First-principles data

Hf3Pt [Pm-3n]
functional: SevenNet-l3i5 (machine-learned potential)
enthalpy of formation: -0.55 eV atom⁻¹

CuCo5 [Cmmm]
functional: GGA-PBEsol
density of states within about 0.2 eV of the Fermi energy: 1.032 states/eV per atom
near-EF spin polarization: -68.34 %
largest local spin magnetic moment μ_spin: 1.690 μ_B

Si3Ge5O16 [P1], under 1.5 GPa pressure
functional: SevenNet-0 (machine-learned potential)
average volume per atom: 12.8 Å³/atom

LuNi3Si2 [P6/mmm]
functional: MACE-MPA-0 (machine-learned potential)
elastic stiffness coefficient c44: 92.72 GPa
Poisson's ratio (Hill): 0.264
longitudinal sound speed in the polycrystalline material: 5.850 km/s
transverse acoustic velocity vT in polycrystalline form: 3.313 km/s
Debye temperature derived from elastic moduli: 458.0 K